Calculated properties

At the DFT-HSE06 level, S on O's site next to Sn on Hf's site in monoclinic HfO2 in P21/c (remark: a level of S_O–Sn_Hf may be missing) shows a binding energy of the complex (energy cost of separating the pair) for Fermi energy at mid-gap of 0.74 eV, a binding energy of the complex (energy cost of separating the pair) for Fermi energy at the conduction band edge of 0.52 eV and a binding energy of the complex (energy cost of separating the pair) for neutral defects of 0.74 eV.
According to DFT-HSE06, the Al_Zr–Mg_Zr center in monoclinic zirconia (remark: the host may rearrange around Al_Zr–Mg_Zr(-1)) has a binding energy of the complex (energy cost of separating the pair) for Al_Zr⁻¹ + Mg_Zr⁰ ⇌ (Al_Zr–Mg_Zr)⁻¹ of 1.11 eV.